r2SCAN meta-GGA predicts that Y$_5$Ir$_4$Si$_{14}$ [P2$_1$/c] has a states at Fermi level with spin-orbit coupling of 0.33 per eV per atom and a cohesive energy with spin-orbit coupling of 5.63 eV/atom.